DFT (r2SCAN) predicts that Co substituting for Al at the Σ5 (210)[001] symmetric tilt grain boundary in CsCl-type RuAl (substituting on the most compressed Al site, one solute atom per 1.19 nm²) (remark: not checked against measurements) has a bulk-to-segregation-site energy difference for the solute, substitutional in bulk RuAl as reference (negative = exothermic segregation) of 0.28 eV.